Computed values

Formula; System; Theory; Remark; Transition level below conduction band (+1/0) [eV]; Transition level above valence band (+1/0) [eV]
N_O in amorphous In-Ga oxide (In:Ga = 1:5); on a threefold-coordinated O site with Ga (1.87, 1.94 Å) and In (2.16 Å) neighbors in the pristine host; r2SCAN meta-GGA; "a learned potential made the glass; not checked against measurements, and a related check on crystals missed; a single hole may be bound too weakly; one site in one model; includes a lasting rearrangement of the glass"; 1.25; 0.79